DFT results

compound; symmetry; case; method; average DOS within approximately ±0.4 eV of the Fermi level [states/eV per atom]
La4Ge2As; I-42d; Ga substituting for Ge, 1 in 8; WC; 0.757